Simulation summary

We ran hybrid DFT (HSE06) on the point defect F_{Se} in monoclinic Cu2 Mg1 S3 Se1 Si1 [Cm] and found that its trap level Et − Ev (-/+) is 1.70 eV and its trap depth Ec − Et (-/+) is 0.99 eV.

We ran hybrid DFT (HSE06) on the point defect Nb_{Zr} in orthorhombic Ca2 O4 Zr1 [Pbam] and found that its trap level Et − Ev (0/+) is 3.78 eV, its trap depth Ec − Et (0/+) is 1.69 eV, its trap level Et − Ev (-/0) is 5.13 eV and its trap depth Ec − Et (-/0) is 0.33 eV.

When F on O's site in M'-YTaO4 [P2/c] (site 4g at 0.25 0.08 0.6) is calculated with hybrid DFT (HSE06) (remark: further charges may be stable), the trap level Et − Ev (0/+) is 4.83 eV and the trap depth Ec − Et (0/+) is 0.84 eV.

When the point defect V_{H} in monoclinic C6H6AgNO3S [P21/c] (Wyckoff position 4e at (0.13, -0.01, 0.61)) is calculated with r2SCAN+rVV10 with HSE06 band edges (remark: further charges may be stable), the trap level Et − Ev (-/0) is 2.39 eV and the trap depth Ec − Et (-/0) is 1.83 eV.